Simulation summary

formula, symmetry, system, method, remark, result, observed
Lu2ScAlO6, "R3, no. 146", -, PBEsol, -, volume 11.6 Å³ per atom, -
Cu, Fm-3m, "Li substituting for Cu, 1 in 27", PBEsol, -, substitution energy E_sub -0.07 eV, -
InS, "R3m, no. 160", "S-site As (AsS) (site 2 of 2), on 1 of 14 sublattice sites", PBE+D3(BJ), -, calculated largest gap near E_F 0.390 eV; calculated occupied-unoccupied gap 0.000 eV, "undoped InS (orthorhombic, Pnnm): band gap 1.9 eV"
Ba2TiNbO6, "Fm-3m, no. 225", -, MACE-MPA-0 (machine-learned potential), -, ΔH_f -3.09 eV atom⁻¹, -
Co2NiSi6 (11-20) surface, "P-3m1, no. 164", t_film = 3.8 Å, PET-MAD-S 1.6 (machine-learned potential), -, surface energy σ 1.74 J m-2, -
ScNbC2, "R-3m, no. 166", "neutral Sc antisite on the Nb site (ScNb), supercell size: 28 atoms, reference: pure elements", r²SCAN, -, defect formation enthalpy ΔH_f 1.25 eV, -
Fe (111) surface, "Fm-3m, no. 225", t_film = 11.8 Å, PBEsol, doubtful, surface energy σ 3.13 J m-2, Fe (Im-3m): mean surface energy 2.1 J/m² (generally measured just below the melting point)
GeSi3, "P21/m, no. 11", "neutral Si interstitial (Si(i)), 32-atom supercell, Ge-rich conditions", PBE, -, defect formation enthalpy ΔH_f 3.07 eV, -
GeSb4Te4, "P-3m1, no. 164", "neutral Sb vacancy (VSb) (3-fold site), supercell size: 36 atoms, reference: pure elements", PET-OMat-S (machine-learned potential), -, defect formation enthalpy ΔH_f 1.22 eV, -
Sn2Ge2Se3S, -, sheet, PBEsol, doubtful: it includes the strain energy of another functional's geometry, E_mix (reference: SnGeSe2 and SnGeS2 sheets of the same type) -5.261 meV/atom, -
BN, -, "B-site Si (SiB) in a sheet, in-plane biaxial strain ε = +1.6%, substitution fraction 1/16", PBEsol, doubtful, ionization potential (IP) 4.42 eV, -
Sn2Si3C4Ge, "P3m1, no. 156", "C-site P (PC) (next to 3 Si and 1 Sn), on 1 of 16 sublattice sites", PBEsol, -, N(E) within ~0.4 eV of E_F 0.119 states/eV per atom, -
Bi2BrI5, Cm, "sheet, 1 layer", r2SCAN+rVV10, doubtful: it includes the strain energy of another functional's geometry, ΔH_f -0.78 eV atom⁻¹, -
YSc2AlN4 (010) surface, "C2/m, no. 12", t_film = 8.0 Å, PBE, -, average nearest-neighbor distance 2.065 angstrom; film thickness t from the outermost nuclear positions 6.524 angstrom; minimum atomic pair distance r_min 1.859 angstrom, -
PtAl, P4/mmm, "(110) surface, 9.1 Å film", PBEsol, -, vacuum work function 4.97 eV, -
KLiZnS2 (100) surface, "I-4m2, no. 119", t_film = 5.9 Å, MS2, doubtful: it includes the strain energy of another functional's geometry, surface energy σ 0.73 J m-2, -